## AlN(101̄0) with all Al on-top sites singly occupied by NH₂ and all N on-top sites by H, band of the symmetric C-H stretch of CH3 bonded to N (5 modes per cell) at the reacting site after the step N-H* + Hf(NMe2)4 → N-Hf(NMe2)3* + HNMe2, cell area 0.9 nm²
r²SCAN+rVV10 results
remark: the product may have lower forms
d_avg of the bonds involved in the stretching mode: 1.104 Å

## an O vacancy holding one H in amorphous In-Ga-Zn oxide (In:Ga:Zn = 2:3:1), mean over 4 sites with 2 In + 2 Ga around the site
HSE06 results
remark: a learned potential made the glass; not checked against measurements; leaves out levels buried in the valence band; some of its traps are shallow in r2SCAN, and may ionise in a larger cell
filled Kohn-Sham defect level relative to the conduction band minimum, charge -1: -0.93 eV

## methylated amorphous SiO2 (a model of SiOCH), with 2.8 Si-CH3 and 1.4 OH per nm², (ethylcyclopentadienyl)(pyrrolyl)ruthenium adsorbed, 1.45 nm² cell, gas at 10 Pa
transition-state theory on HSE06-D3(BJ)//r²SCAN+rVV10 results
remark: not checked against measurements; one patch of a glass that a learned potential made; the slab may have a lower form
log10 θ_mol,eq (fractional, non-reactive) at 250 °C: -3.7

## gaseous WH4, name: tungsten tetrahydride
binary-encounter-Bethe (BEB) theory on Hartree-Fock orbitals with an ωB97M-V threshold results
remark: not checked against measurements; Hartree-Fock's electronic state may differ from DFT's
electron-impact ionisation rate coefficient for Maxwellian electrons at kT = 2 eV: 2.8e-16 m³/s
electron-impact ionisation rate coefficient for Maxwellian electrons at kT = 3 eV: 2.1e-15 m³/s
electron-impact ionisation rate coefficient for Maxwellian electrons at kT = 5 eV: 1.3e-14 m³/s
electron-impact ionisation rate coefficient for Maxwellian electrons at kT = 10 eV: 6e-14 m³/s

## the reaction BH3* → BH2* + H* on Mo(110) precovered with 7.1 F per nm², 1.12 nm² cell
harmonic transition-state theory on rev-vdW-DF2 results
remark: this method missed its lab check on clean surfaces' barriers; the layer rearranges into a higher form than its reference, and a lower one may exist; any barrier to entering the layer is left out
log10(reaction probability per collision from the gas) at 300 °C, site blocking by the layer ignored: 0.0

## amorphous form of InGaZnO₄, Zn atom (bonded to 3 O at 1.90 to 1.92 Å), defect-free quenched configuration #8
r²SCAN results
remark: such values missed their lab check; a learned potential made the glass
C_Q (e²qQ/h) of ⁶⁷Zn: 54.5 MHz
EFG tensor asymmetry: 0.05

## β-Si3N4(0001) with 6.0 OH and 6.0 NH per nm², etch step (*N)2(*NH)SiF + H2O(g) → (*N)(*NH)SiF(OH) + *NH (H2O breaking the Si-N back bond (to *N)), 1.50 nm² cell
HSE06-D3(BJ)//r²SCAN+rVV10 results
remark: one edge is a state of the slab's back; the saddle covers only a later part of the step; the saddle may be that of another motion; the surface is metastable, as it has a lower form
computed electronic gap of the thin slab model at the TS geometry, counting surface states: 5.02 eV

## SiH(NMe2)3 adsorbed on bare Si(100), with buckled dimers (p(2×2)), coverage 0.85 per nm², intact
r²SCAN+rVV10 results
remark: at best metastable, as a reacted form is lower in r2SCAN+rVV10
shortest N-Si bond length between adsorbate and surface: 2.00 Å
largest Δr(Si–N) upon adsorption: 0.124 Å
largest Δr(C–N) upon adsorption: 0.057 Å
largest Δr(Si–H) upon adsorption: -0.027 Å

## clean Ru(0001) surface, reaction RuCpEt(CO)2 → C9H9O2Ru* + H* (by C-H scission; RuCpEt(CO)2 = dicarbonyl(cyclopentadienyl)(ethyl)ruthenium) at a full inhibitor layer of aniline (bound by aniline → C6H6N* + ½ H2; 1.9 per nm²), 1.57 nm² supercell
rev-vdW-DF2//r²SCAN+rVV10 results
remark: not checked against measurements
ΔE_rxn (separated reactants → adsorbed products): -1.55 eV

## zinc blende ZnSe, complex formed by a H interstitial defect and a vacant Se site (Hᵢ–Va_{Se}), charge +1, C2v symmetry, atom: the defect's H, with 2 Zn as neighbours
r²SCAN results
on-site force constant along the stiffest axis (all other atoms fixed): 4.89 eV/Å²
intermediate principal value of the onsite force-constant tensor Φ_ii (all other atoms clamped): 2.17 eV/Å²
lowest eigenvalue of the single-atom Hessian (all other atoms frozen): 1.42 eV/Å²
ΔZPE (H − D, harmonic approximation): 46 meV

## SF6 adsorbed on bare monoclinic HfO2(-111), coverage 0.76 per nm², intact
r²SCAN+rVV10 results
net atoms-in-molecules (Bader) charge on the adsorbate: -0.03 e
vacuum level shift ΔE_vac due to adsorption: -0.35 eV

## gaseous Rh(O)H2⁺, triplet, rearranged, cation of: dihydridooxorhodium
PBE0-D3(BJ)//ωB97X-D3(BJ) results
change in electronic energy from triplet to quintet: 0.49 eV

## gas-phase reaction RuCp(dmpd) + NH3 → Ru(dmpd)(NH2) + CpH, dmpd: 2,4-dimethylpentadienyl
PBE0-D3(BJ) results
remark: not checked against measurements; the saddle lies below the separated products; the barrier from the reactants' complex may be much higher
single-step enthalpy barrier at 298 K from separated reactants: 173.3 kJ/mol
activation entropy at 298 K and 1 bar for a single step, relative to separated reactants: -164 J/(mol K)

## amorphous In-Ga-Zn oxide (In:Ga:Zn = 2:1:2), O atom (bonded to 4 In and 1 Zn; 3.86 Å from the defect) at an O vacancy (charge 0; the missing O was bonded to 2 Ga and 1 Zn; nearest metals Ga at 1.4 Å, Ga at 1.7 Å, Zn at 2.0 Å, Zn at 3.0 Å and In at 3.2 Å)
r²SCAN results
remark: not checked against measurements; a learned potential made the glass; with the core hole its sign may differ
initial-state O 1s core-level binding energy shift relative to the O average in the defect-free film: -0.25 eV
initial-state ΔBE(O 1s) vs. the same atom without the defect: -0.11 eV

## RP Sr₅Ti₄O₁₃, (001) film clamped to the lattice of SrRuO3, space group Ccc2
r²SCAN+rVV10 results
remark: not checked against measurements; its symmetry isn't settled
E(strained) − E(stress-free): 10.5 meV per formula unit
mean biaxial stress (negative if compressive): 1.3 GPa
applied in-plane strain ε_∥ (biaxial, tensile > 0): 0.43 %

## clean W(110) surface, reaction SiH3(NiPr2) → SiH3* + NiPr2* (SiH3(NiPr2) = (diisopropylamino)silane), 1.13 nm² supercell
optB88-vdW//r²SCAN+rVV10 results
remark: r2SCAN+rVV10 missed its lab check on barriers
reaction barrier from the adsorbed state: 0.59 eV
energy of the transition state with respect to the separated reactants: -2.41 eV